First-principles data

According to r²SCAN, an O atom (bonded to 1 In and 2 Ga; 3.99 Å from the defect) at an O vacancy holding one H (charge +1; as H on metal; the missing O was bonded to 2 In, 1 Ga and 1 Zn; nearest metals In at 2.1 Å, In at 2.2 Å, Ga at 2.2 Å, Zn at 2.6 Å and Zn at 3.6 Å) in amorphous InGaZnO_x (In/Ga/Zn molar ratio 1/3/2) (remark: not checked against measurements; a learned potential made the glass; without the cell's charged background, about 0.2 eV higher per unit of positive charge; with the core hole its sign may differ) has an O 1s BE shift (initial state only) vs. mean O BE of the defect-free film of -0.09 eV and an O 1s binding energy shift without final-state effects, relative to the same atom in the absence of the defect of 0.31 eV.
At the r²SCAN level, an O atom (neighbours Ga at 1.94 Å (which has 4 O), Zn at 2.00 Å (4 O), In at 2.17 Å (5 O), In at 2.25 Å (5 O); 1.8 Å from the defect) at an O vacancy (charge +2; the missing O was bonded to 2 In and 1 Ga; nearest metals Ga at 1.7 Å, In at 2.5 Å, In at 2.7 Å, Zn at 3.1 Å and In at 3.4 Å) in low-density a-InGaZnO₄ model with ρ = 4.75 g·cm⁻³ (remark: not checked against measurements; a learned potential made the glass; without the cell's charged background, about 0.2 eV higher per unit of positive charge; with the core hole its sign may differ) shows an O 1s BE shift (initial state only) vs. mean O BE of the defect-free film of 0.72 eV and an O 1s binding energy shift without final-state effects, relative to the same atom in the absence of the defect of 0.67 eV.
According to r²SCAN, an O atom (bonded to 3 Ga; 3.14 Å from the defect) at an O vacancy (charge +2; the missing O was bonded to 3 Ga; nearest metals Ga at 1.9 Å, Ga at 2.1 Å, Ga at 2.3 Å, Ga at 3.0 Å and Ga at 3.1 Å) in amorphous Ga2O3 (remark: not checked against measurements; a learned potential made the glass; includes a lasting rearrangement of the glass; without the cell's charged background, about 0.2 eV higher per unit of positive charge; with the core hole its sign may differ) has an O 1s BE shift (initial state only) vs. mean O BE of the defect-free film of 0.71 eV and an O 1s binding energy shift without final-state effects, relative to the same atom in the absence of the defect of 0.29 eV.
At the r²SCAN level, an O atom (bonded to 1 In and 3 Zn; 2.91 Å from the defect) at an O vacancy holding one H (charge +1; as H on metal; the missing O was bonded to 3 In and 1 Zn; nearest metals Zn at 1.9 Å, In at 2.2 Å, In at 2.6 Å, In at 2.7 Å and Zn at 2.7 Å) in amorphous In-Zn oxide (In:Zn = 1:1) (remark: not checked against measurements; a learned potential made the glass; without the cell's charged background, about 0.2 eV higher per unit of positive charge; with the core hole its sign may differ) shows an O 1s BE shift (initial state only) vs. mean O BE of the defect-free film of 0.38 eV and an O 1s binding energy shift without final-state effects, relative to the same atom in the absence of the defect of 0.14 eV.
At the r²SCAN level, an O atom (bonded to 1 In and 2 Ga; 3.32 Å from the defect) at interstitial H (charge +1; as a hydroxyl; nearest metals Ga at 2.4 Å, In at 2.5 Å, Zn at 2.8 Å, Ga at 2.9 Å and In at 3.4 Å) in amorphous In-Ga-Zn oxide (In:Ga:Zn = 2:2:1) (remark: not checked against measurements; a learned potential made the glass; without the cell's charged background, about 0.2 eV higher per unit of positive charge; with the core hole its sign may differ) shows an O 1s BE shift (initial state only) vs. mean O BE of the defect-free film of 0.85 eV and an O 1s binding energy shift without final-state effects, relative to the same atom in the absence of the defect of 0.15 eV.
At the r²SCAN level, an O atom (bonded to 3 In and 1 Zn; 3.05 Å from the defect) at interstitial H (charge +1; as a hydroxyl; nearest metals Zn at 2.3 Å, In at 2.6 Å, In at 2.6 Å, Zn at 2.6 Å and In at 3.0 Å) in amorphous In-Ga-Zn oxide (In:Ga:Zn = 4:2:3) (remark: not checked against measurements; a learned potential made the glass; the structure isn't a minimum in HSE06; includes a lasting rearrangement of the glass; without the cell's charged background, about 0.2 eV higher per unit of positive charge; with the core hole its sign may differ) shows an O 1s BE shift (initial state only) vs. mean O BE of the defect-free film of -0.32 eV and an O 1s binding energy shift without final-state effects, relative to the same atom in the absence of the defect of 0.02 eV.
According to r²SCAN, an O atom (bonded to 4 In; 2.58 Å from the defect) at interstitial H (charge -1; as H on metal; nearest metals In at 1.8 Å, In at 2.2 Å, In at 2.5 Å, In at 3.0 Å and In at 3.1 Å) in non-crystalline In-Ga oxide of metal composition In:Ga = 3:1 (remark: not checked against measurements; a learned potential made the glass; usually not the lowest form at this charge; without the cell's charged background, about 0.2 eV higher per unit of positive charge; with the core hole its sign may differ) has an O 1s BE shift (initial state only) vs. mean O BE of the defect-free film of -0.12 eV and an O 1s binding energy shift without final-state effects, relative to the same atom in the absence of the defect of -0.04 eV.
According to r²SCAN, an O atom (bonded to 3 Ga and 1 Zn; to 2 Ga and 1 Zn without the defect; 2.80 Å from the defect) at interstitial H (charge -1; as a hydroxyl; nearest metals Ga at 2.4 Å, Ga at 2.7 Å, In at 2.7 Å, Ga at 2.8 Å and Ga at 3.1 Å) in amorphous InGaZnO_x (In/Ga/Zn molar ratio 2/1/1) (remark: not checked against measurements; a learned potential made the glass; the structure isn't a minimum in HSE06; it may ionize in a larger cell; metals trap two of the electrons, and in HSE06 such forms are almost never as stable as charge +1; without the cell's charged background, about 0.2 eV higher per unit of positive charge; with the core hole its sign may differ) has an O 1s BE shift (initial state only) vs. mean O BE of the defect-free film of 0.11 eV and an O 1s binding energy shift without final-state effects, relative to the same atom in the absence of the defect of 0.07 eV.
At the r²SCAN level, an O atom (bonded to 1 Ga and 2 Zn; 2.73 Å from the defect) at an O vacancy holding two H (charge +2; as one H on metal and a hydroxyl; the missing O was bonded to 4 Zn; nearest metals Zn at 2.0 Å, Zn at 2.3 Å, Zn at 2.3 Å, Zn at 2.3 Å and Zn at 3.5 Å) in amorphous In-Ga-Zn oxide (In:Ga:Zn = 1:1:4) (remark: not checked against measurements; a learned potential made the glass; without the cell's charged background, about 0.2 eV higher per unit of positive charge; with the core hole its sign may differ) shows an O 1s BE shift (initial state only) vs. mean O BE of the defect-free film of -0.16 eV and an O 1s binding energy shift without final-state effects, relative to the same atom in the absence of the defect of -0.01 eV.
According to r²SCAN, an O atom (neighbours Zn at 1.98 Å (which has 4 O), Ga at 2.01 Å (5 O), In at 2.14 Å (5 O), In at 2.37 Å (4 O); 2.31 Å from the defect) at an O vacancy holding one H (charge -1; as H on metal; the missing O was bonded to 2 In and 2 Zn; nearest metals In at 1.3 Å, In at 1.7 Å, In at 2.8 Å, Zn at 3.8 Å and Ga at 3.8 Å) in amorphous InGaZnO_x (In/Ga/Zn molar ratio 3/1/2) (remark: not checked against measurements; a learned potential made the glass; metals trap two of the electrons, and in HSE06 such forms are almost never as stable as charge +1; without the cell's charged background, about 0.2 eV higher per unit of positive charge; with the core hole its sign may differ) has an O 1s BE shift (initial state only) vs. mean O BE of the defect-free film of -0.65 eV and an O 1s binding energy shift without final-state effects, relative to the same atom in the absence of the defect of -0.63 eV.
At the r²SCAN level, an O atom (bonded to 2 In, 1 Ga and 1 Zn; 4.00 Å from the defect) at interstitial H (charge +1; as a hydroxyl; nearest metals In at 2.5 Å, Zn at 2.6 Å, In at 2.8 Å, In at 2.8 Å and Zn at 2.8 Å) in amorphous InGaZnO_x (In/Ga/Zn molar ratio 3/1/1) (remark: not checked against measurements; a learned potential made the glass; includes a lasting rearrangement of the glass; without the cell's charged background, about 0.2 eV higher per unit of positive charge; with the core hole its sign may differ) shows an O 1s BE shift (initial state only) vs. mean O BE of the defect-free film of 0.36 eV and an O 1s binding energy shift without final-state effects, relative to the same atom in the absence of the defect of 0.12 eV.
At the r²SCAN level, an O atom (bonded to 2 In, 1 Ga and 1 Zn; 3.55 Å from the defect) at interstitial H (charge +1; as a hydroxyl; nearest metals Ga at 2.3 Å, Ga at 2.3 Å, Zn at 2.7 Å, In at 2.8 Å and Zn at 3.0 Å) in amorphous InGaZnO_x (In/Ga/Zn molar ratio 2/1/2) (remark: not checked against measurements; a learned potential made the glass; without the cell's charged background, about 0.2 eV higher per unit of positive charge; with the core hole its sign may differ) shows an O 1s BE shift (initial state only) vs. mean O BE of the defect-free film of 0.11 eV and an O 1s binding energy shift without final-state effects, relative to the same atom in the absence of the defect of 0.16 eV.
At the r²SCAN level, an O atom (bonded to 1 In, 1 Ga and 1 Zn; 3.32 Å from the defect) at interstitial H (charge +1; as a hydroxyl; nearest metals Zn at 2.5 Å, Zn at 2.6 Å, In at 2.8 Å, Zn at 2.8 Å and Zn at 2.9 Å) in amorphous In-Ga-Zn oxide (In:Ga:Zn = 1:1:2) (remark: not checked against measurements; a learned potential made the glass; without the cell's charged background, about 0.2 eV higher per unit of positive charge; with the core hole its sign may differ) shows an O 1s BE shift (initial state only) vs. mean O BE of the defect-free film of -0.11 eV and an O 1s binding energy shift without final-state effects, relative to the same atom in the absence of the defect of 0.05 eV.
According to r²SCAN, an O atom (bonded to 4 In; 3.19 Å from the defect) at interstitial H (charge -1; as H on metal; nearest metals In at 1.9 Å, In at 2.0 Å, In at 2.8 Å, In at 2.8 Å and In at 3.1 Å) in amorphous In2O3 (remark: not checked against measurements; a learned potential made the glass; usually not the lowest form at this charge; includes a lasting rearrangement of the glass; without the cell's charged background, about 0.2 eV higher per unit of positive charge; with the core hole its sign may differ) has an O 1s BE shift (initial state only) vs. mean O BE of the defect-free film of 0.27 eV and an O 1s binding energy shift without final-state effects, relative to the same atom in the absence of the defect of -0.15 eV.
At the r²SCAN level, an O atom (bonded to 1 In and 2 Ga; 3.04 Å from the defect) at an O vacancy (charge +2; the missing O was bonded to 3 Ga; nearest metals Ga at 2.1 Å, Ga at 2.6 Å, Ga at 2.7 Å, Ga at 3.1 Å and Ga at 3.4 Å) in non-crystalline In-Ga oxide of metal composition In:Ga = 1:5 (remark: not checked against measurements; a learned potential made the glass; includes a lasting rearrangement of the glass; without the cell's charged background, about 0.2 eV higher per unit of positive charge; with the core hole its sign may differ) shows an O 1s BE shift (initial state only) vs. mean O BE of the defect-free film of -0.39 eV and an O 1s binding energy shift without final-state effects, relative to the same atom in the absence of the defect of -0.14 eV.
At the r²SCAN level, an O atom (bonded to 1 In, 1 Ga and 2 Zn; to 1 Ga and 2 Zn without the defect; 2.88 Å from the defect) at an O vacancy holding two H (charge 0; as two H on metals; the missing O was bonded to 2 In and 1 Zn; nearest metals In at 2.1 Å, In at 2.1 Å, Zn at 2.2 Å, In at 3.2 Å and Zn at 3.2 Å) in amorphous InGaZnO_x (In/Ga/Zn molar ratio 5/1/3) (remark: not checked against measurements; a learned potential made the glass; with the core hole its sign may differ) shows an O 1s BE shift (initial state only) vs. mean O BE of the defect-free film of 0.58 eV and an O 1s binding energy shift without final-state effects, relative to the same atom in the absence of the defect of 0.15 eV.